compound  symmetry  functional  calculated band gap [eV]
AgNiPd3Sn  R3m  DFT (PBEsol)  0.00